Computed values

[r²SCAN] Cl1 La1 N2 Th1 (P3m1, trigonal), temperature: 300: relative weight of four-phonon processes in the scattering of heat-conducting phonons at 300 K (r2SCAN Boltzmann transport) = 8 %, phonon mean free path at 50% cumulative lattice thermal conductivity at 300 K (BTE, r2SCAN) = 31.6 nm
[r²SCAN+rVV10] Hg1 K4 P2 (R-3m, rhombohedral), temperature: 300: relative weight of four-phonon processes in the scattering of heat-conducting phonons at 300 K (r2SCAN Boltzmann transport) = 10 %, phonon mean free path at 50% cumulative lattice thermal conductivity at 300 K (BTE, r2SCAN) = 30.3 nm
[r²SCAN] Al1 Nb1 O3 (P-6m2, hexagonal), temperature: 300, grain: 20: relative weight of four-phonon processes in the scattering of heat-conducting phonons at 300 K (r2SCAN Boltzmann transport) = 4 %, phonon mean free path at 50% cumulative lattice thermal conductivity at 300 K (BTE, r2SCAN) = 61.6 nm
[r²SCAN] F3 Ga1 Li1 (P-31m, trigonal), temperature: 300: relative weight of four-phonon processes in the scattering of heat-conducting phonons at 300 K (r2SCAN Boltzmann transport) = 10 %, phonon mean free path at 50% cumulative lattice thermal conductivity at 300 K (BTE, r2SCAN) = 23.9 nm
[r²SCAN] Li2GeS3 (Cmc21), temperature: 300: relative weight of four-phonon processes in the scattering of heat-conducting phonons at 300 K (r2SCAN Boltzmann transport) = 16 %, phonon mean free path at 50% cumulative lattice thermal conductivity at 300 K (BTE, r2SCAN) = 45.7 nm
[r²SCAN] Na2TiTeO6 (R3), temperature: 300: relative weight of four-phonon processes in the scattering of heat-conducting phonons at 300 K (r2SCAN Boltzmann transport) = 6 %, phonon mean free path at 50% cumulative lattice thermal conductivity at 300 K (BTE, r2SCAN) = 30.3 nm
[r²SCAN] Lu1 O4 Pa1 (I41/amd, tetragonal), temperature: 300: relative weight of four-phonon processes in the scattering of heat-conducting phonons at 300 K (r2SCAN Boltzmann transport) = 4 %, phonon mean free path at 50% cumulative lattice thermal conductivity at 300 K (BTE, r2SCAN) = 13.5 nm
[r²SCAN] Lu2 O2 S1 (P-3m1, trigonal), temperature: 300: relative weight of four-phonon processes in the scattering of heat-conducting phonons at 300 K (r2SCAN Boltzmann transport) = 5 %, phonon mean free path at 50% cumulative lattice thermal conductivity at 300 K (BTE, r2SCAN) = 54.0 nm
[r²SCAN+rVV10] Ba1 Mg2 Sb2 (P-3m1, trigonal): relative weight of four-phonon processes in the scattering of heat-conducting phonons at 300 K (r2SCAN Boltzmann transport) = 12 %, largest eigenvalue of κ_lat (r2SCAN, phonon BTE, T = 300 K) = 7.68 W/(m·K)
[r²SCAN] As6 Au1 Bi1 P8 (Pnma, orthorhombic), temperature: 300: relative weight of four-phonon processes in the scattering of heat-conducting phonons at 300 K (r2SCAN Boltzmann transport) = 14 %, phonon mean free path at 50% cumulative lattice thermal conductivity at 300 K (BTE, r2SCAN) = 5.9 nm
[r²SCAN] Ge1 O8 Zr3 (P-43m, cubic), temperature: 300: relative weight of four-phonon processes in the scattering of heat-conducting phonons at 300 K (r2SCAN Boltzmann transport) = 5 %, phonon mean free path at 50% cumulative lattice thermal conductivity at 300 K (BTE, r2SCAN) = 24.2 nm
[r²SCAN] Cu1 Ga2 Ge2 P5 (C2, monoclinic), temperature: 300: relative weight of four-phonon processes in the scattering of heat-conducting phonons at 300 K (r2SCAN Boltzmann transport) = 9 %, phonon mean free path at 50% cumulative lattice thermal conductivity at 300 K (BTE, r2SCAN) = 379.5 nm
[r²SCAN+rVV10] Bi1 Rb1 Sr1 (P4/nmm, tetragonal), temperature: 300: relative weight of four-phonon processes in the scattering of heat-conducting phonons at 300 K (r2SCAN Boltzmann transport) = 24 %, phonon mean free path at 50% cumulative lattice thermal conductivity at 300 K (BTE, r2SCAN) = 5.0 nm
[r²SCAN] Lu1 O6 Pb2 Sb1 (C2/c, monoclinic), temperature: 300: relative weight of four-phonon processes in the scattering of heat-conducting phonons at 300 K (r2SCAN Boltzmann transport) = 16 %, phonon mean free path at 50% cumulative lattice thermal conductivity at 300 K (BTE, r2SCAN) = 8.5 nm
[r²SCAN] PdF2-type MgF2, temperature: 300: relative weight of four-phonon processes in the scattering of heat-conducting phonons at 300 K (r2SCAN Boltzmann transport) = 6 %, phonon mean free path at 50% cumulative lattice thermal conductivity at 300 K (BTE, r2SCAN) = 8.8 nm
[r²SCAN] Co1 La1 N3 (C2/m, monoclinic), temperature: 300, grain: 50: relative weight of four-phonon processes in the scattering of heat-conducting phonons at 300 K (r2SCAN Boltzmann transport) = 20 %, phonon mean free path at 50% cumulative lattice thermal conductivity at 300 K (BTE, r2SCAN) = 24.6 nm, κ_L/κ_L,bulk for a grain size of 50 nm (r2SCAN, 300 K) = 64 %
[r²SCAN+D4] Cl1 Nb1 Se1 (P-3m1, trigonal), temperature: 300: relative weight of four-phonon processes in the scattering of heat-conducting phonons at 300 K (r2SCAN Boltzmann transport) = 3 %, phonon mean free path at 50% cumulative lattice thermal conductivity at 300 K (BTE, r2SCAN) = 71.0 nm
[r²SCAN+rVV10] Ca3UN4 (Cmmm), temperature: 300: relative weight of four-phonon processes in the scattering of heat-conducting phonons at 300 K (r2SCAN Boltzmann transport) = 11 %, phonon mean free path at 50% cumulative lattice thermal conductivity at 300 K (BTE, r2SCAN) = 53.6 nm
[r²SCAN+rVV10] Ac1 Br3 (P63/m, hexagonal), temperature: 300: relative weight of four-phonon processes in the scattering of heat-conducting phonons at 300 K (r2SCAN Boltzmann transport) = 6 %, phonon mean free path at 50% cumulative lattice thermal conductivity at 300 K (BTE, r2SCAN) = 17.6 nm
[r²SCAN] Au2 O4 Zn1 (P21/c, monoclinic), temperature: 300: relative weight of four-phonon processes in the scattering of heat-conducting phonons at 300 K (r2SCAN Boltzmann transport) = 12 %, phonon mean free path at 50% cumulative lattice thermal conductivity at 300 K (BTE, r2SCAN) = 47.1 nm
[r²SCAN+rVV10] SrB2S4 (I422), temperature: 300: relative weight of four-phonon processes in the scattering of heat-conducting phonons at 300 K (r2SCAN Boltzmann transport) = 7 %, phonon mean free path at 50% cumulative lattice thermal conductivity at 300 K (BTE, r2SCAN) = 31.6 nm
[r²SCAN] orthorhombic perovskite YGaO3, temperature: 300: relative weight of four-phonon processes in the scattering of heat-conducting phonons at 300 K (r2SCAN Boltzmann transport) = 5 %, phonon mean free path at 50% cumulative lattice thermal conductivity at 300 K (BTE, r2SCAN) = 40.9 nm
[r²SCAN] marcasite-type OsP2, temperature: 300: relative weight of four-phonon processes in the scattering of heat-conducting phonons at 300 K (r2SCAN Boltzmann transport) = 1 %, phonon mean free path at 50% cumulative lattice thermal conductivity at 300 K (BTE, r2SCAN) = 172.7 nm
[r²SCAN] Ca1 Co2 O6 Pt1 (C2, monoclinic): relative weight of four-phonon processes in the scattering of heat-conducting phonons at 300 K (r2SCAN Boltzmann transport) = 4 %